DFT-r2SCAN run on monoclinic HfO2, N–H defect pair (N_i–H_i) (remark: H_i–N_i can rearrange into a lower defect) finished: metastable E(+/2+) - E_VBM = 1.45 eV, metastable E(0/+) - E_VBM = 1.07 eV, metastable E(−/0) - E_VBM = 2.90 eV